DFT results

1. tetragonal Ca2Pd (I4/mcm): DFT-PBEsol theoretical density 3.929 g/cc, average nearest-neighbour interatomic distance 3.047 Å, lattice parameter a 7.142 Å, c 6.184 Å, mean distance between the palladium site and the 10 closest atoms 3.056 Å
2. orthorhombic ordered Mg0.5Zn0.5O (Pmc2_1): DFT-r2SCAN theoretical density 4.279 g/cc, average nearest-neighbour interatomic distance 1.965 Å, lattice parameter a 3.265 Å, b lattice parameter 5.614 Å, c 5.153 Å, mean distance between the oxygen site and the 4 closest atoms 1.973 Å
3. HfTiSn2 (P4/mmm): DFT-r2SCAN theoretical density 9.352 g/cc, average nearest-neighbour interatomic distance 3.053 Å, lattice parameter a 4.423 Å, c 4.210 Å, mean distance between the tin site and the 12 closest atoms 3.078 Å
4. tetragonal AgHgAsO4 (I-4): DFT-HSE06 theoretical density 6.009 g/cc, average nearest-neighbour interatomic distance 1.871 Å, lattice parameter a 5.000 Å, mean distance between the mercury site and the 4 closest atoms 2.236 Å
5. trigonal NbTa2W3 (P-3m1): DFT-r2SCAN theoretical density 16.61 g/cc, average nearest-neighbour interatomic distance 2.762 Å, lattice parameter a 4.567 Å, c 5.569 Å, mean distance between the niobium site and the 8 closest atoms 2.794 Å
6. cubic LiTiRhSn (F-43m): DFT-r2SCAN theoretical density 7.474 g/cc, average nearest-neighbour interatomic distance 2.712 Å, lattice parameter a 6.263 Å, mean distance between the tin site and the 8 closest atoms 2.712 Å
7. monoclinic lanthanum orthoniobate (P2/c): DFT-r2SCAN theoretical density 5.949 g/cc, average nearest-neighbour interatomic distance 1.995 Å, lattice parameter a 5.296 Å, b lattice parameter 5.705 Å, c 5.494 Å, lattice parameter β (conventional cell) 95.77 degrees [observed: LaNbO4 (monoclinic, C2/c): density 5.906 g/cm³ (powder, X-ray density, XRD unit cell)]
8. rhombohedral LaGaF6 (R-3): DFT-PBEsol (remark: doubtful) theoretical density 3.725 g/cc, lattice parameter a 5.845 Å, c 14.58 Å
9. tetragonal Cu2CaGeS4 (I-42m): DFT-r2SCAN theoretical density 3.743 g/cc, average nearest-neighbour interatomic distance 2.316 Å, lattice parameter a 5.884 Å, c 9.432 Å, mean distance between the calcium site and the 4 closest atoms 2.736 Å
10. trigonal K2CrO2 (P-3m1): DFT-r2SCAN theoretical density 2.850 g/cc, average nearest-neighbour interatomic distance 2.184 Å, lattice parameter a 3.186 Å, c 10.75 Å, mean distance between the K site and its first-shell neighbors 2.357 Å
11. Sr2Pd2FeRuGe4 (C222): DFT-PBEsol theoretical density 7.497 g/cc, average nearest-neighbour interatomic distance 2.581 Å, lattice parameter a 5.897 Å, b lattice parameter 10.65 Å, c 5.895 Å, mean nearest-neighbour (NN) distance of ruthenium for a coordination number of 4 2.486 Å
12. rhombohedral PtTe (R3m): DFT-r2SCAN theoretical density 11.86 g/cc, average nearest-neighbour interatomic distance 2.629 Å, lattice parameter a 11.08 Å, c 3.825 Å, mean distance between the platinum site and the 7 closest atoms 2.762 Å
13. BaSrCdAs2 (Cmc21): DFT-r2SCAN theoretical density 5.282 g/cc, average nearest-neighbour interatomic distance 2.930 Å, lattice parameter a 4.548 Å, b lattice parameter 17.66 Å, c 7.631 Å, mean distance between the cadmium site and the 4 closest atoms 2.794 Å
14. trigonal HfSnS4 (P-3m1), 1:1 superlattice: r2SCAN+D3(BJ) theoretical density 5.193 g/cc, average nearest-neighbour interatomic distance 2.554 Å, lattice parameter a 3.644 Å, c 11.83 Å, mean nearest-neighbour (NN) distance of hafnium for a coordination number of 6 2.544 Å, mean nearest-neighbour (NN) distance of tin for a coordination number of 6 2.565 Å
15. CuSn2 (I4/mcm): DFT-PBEsol theoretical density 8.202 g/cc, average nearest-neighbour interatomic distance 2.810 Å, lattice parameter a 6.683 Å, c 5.456 Å, mean distance between the copper site and the 10 closest atoms 2.827 Å
16. cubic Ba2P (Fm-3m): DFT-r2SCAN theoretical density 4.474 g/cc, average nearest-neighbour interatomic distance 3.327 Å, lattice parameter a 7.684 Å, mean distance between the phosphorus site and the 8 closest atoms 3.327 Å
17. hexagonal NiPdP (P-62m): DFT-r2SCAN theoretical density 8.395 g/cc, average nearest-neighbour interatomic distance 2.365 Å, lattice parameter a 6.305 Å, c 3.380 Å, mean distance between the nickel site and the 11 closest atoms 2.658 Å
18. Ti3In (P4/mmm): DFT-r2SCAN theoretical density 5.914 g/cc, average nearest-neighbour interatomic distance 2.835 Å, lattice parameter a 3.270 Å, c 6.786 Å, mean distance between the Ti site and its first-shell neighbors 2.953 Å
19. cubic Be3ZnSe4 (P-43m), biaxially strained by +0.5% in the (110) plane: DFT-r2SCAN theoretical density 4.531 g/cc, average nearest-neighbour interatomic distance 2.279 Å, minimum distance from Be to its nearest neighbors 2.261 Å, longest Be bond length in the first coordination shell 2.269 Å, (110) out-of-plane strain -0.270 %
20. tetragonal Hf2Pt2GaSb (I-42d): DFT-r2SCAN theoretical density 12.73 g/cc, average nearest-neighbour interatomic distance 2.670 Å, lattice parameter a 6.261 Å, c 12.49 Å, mean distance between the gallium site and the 4 closest atoms 2.691 Å
21. Pb3C2Ge (Imm2): DFT-r2SCAN theoretical density 8.790 g/cc, average nearest-neighbour interatomic distance 2.384 Å, lattice parameter a 3.917 Å, b lattice parameter 12.03 Å, c 5.758 Å, mean distance between the Pb site and its first-shell neighbors 2.343 Å
22. orthorhombic ZnAgIn2Al6 (Amm2): DFT-PBEsol theoretical density 4.889 g/cc, average nearest-neighbour interatomic distance 2.659 Å, lattice parameter a 5.665 Å, b lattice parameter 5.678 Å, c 11.93 Å, mean nearest-neighbour (NN) distance of zinc for a coordination number of 5 2.589 Å
23. rhombohedral Pb3Hg2Se2Te3 (R3m): DFT-r2SCAN theoretical density 8.660 g/cc, average nearest-neighbour interatomic distance 3.067 Å, lattice parameter a 4.408 Å, c 53.46 Å, mean distance between the mercury site and the 6 closest atoms 3.045 Å
24. orthorhombic Ca2Cu2SbAs (Imma): DFT-r2SCAN theoretical density 5.269 g/cc, average nearest-neighbour interatomic distance 2.748 Å, lattice parameter a 6.093 Å, b lattice parameter 6.119 Å, c 13.66 Å, mean nearest-neighbour (NN) distance of arsenic for a coordination number of 4 2.560 Å
25. CaLaCoCu (Amm2): DFT-r2SCAN theoretical density 5.524 g/cc, average nearest-neighbour interatomic distance 2.697 Å, lattice parameter a 3.946 Å, b lattice parameter 4.016 Å, c 11.43 Å, mean distance between the cobalt site and the 2 closest atoms 2.447 Å
26. tetragonal Nb2RuAg (P4/mmm): DFT-r2SCAN theoretical density 10.05 g/cc, average nearest-neighbour interatomic distance 2.843 Å, lattice parameter a 4.036 Å, c 4.005 Å, mean distance between the silver site and the 12 closest atoms 2.846 Å
27. cubic Cu3In (Pm-3m): DFT-r2SCAN theoretical density 9.175 g/cc, average nearest-neighbour interatomic distance 2.694 Å, lattice parameter a 3.809 Å, mean distance between the copper site and the 12 closest atoms 2.694 Å
28. rhombohedral zirconium(IV) oxide (R-3m): r2SCAN+D3(BJ) theoretical density 5.038 g/cc, average nearest-neighbour interatomic distance 2.112 Å, lattice parameter a 3.271 Å, c 39.45 Å, mean distance between the oxygen site and the 3 closest atoms 2.112 Å [observed: ZrO2 (phase not stated): density 5.76 g/cm³]
29. Rb2P3N3 (Fmmm): DFT-r2SCAN theoretical density 2.497 g/cc, average nearest-neighbour interatomic distance 1.985 Å, lattice parameter a 7.720 Å, b lattice parameter 9.536 Å, c 11.05 Å, nearest-neighbor distance averaged over N atoms 1.534 Å
30. cubic LuCu4In (F-43m), biaxially strained by +1.2% in the (001) plane: DFT-r2SCAN theoretical density 9.939 g/cc, average nearest-neighbour interatomic distance 2.647 Å, minimum distance from Lu to its nearest neighbors 2.936 Å, longest Lu bond length in the first coordination shell 3.091 Å, (001) out-of-plane strain -1.048 %
31. ZrTi3P2Se4 (Pm): r2SCAN+D3(BJ) theoretical density 5.144 g/cc, average nearest-neighbour interatomic distance 2.526 Å, lattice parameter a 6.175 Å, b lattice parameter 3.568 Å, c 9.210 Å, lattice parameter β (conventional cell) 102.9 degrees
32. MoSi2-type Ti2Zn (I4/mmm): DFT-r2SCAN theoretical density 5.545 g/cc, average nearest-neighbour interatomic distance 2.749 Å, mean nearest-neighbour (NN) distance of zinc for a coordination number of 8 2.749 Å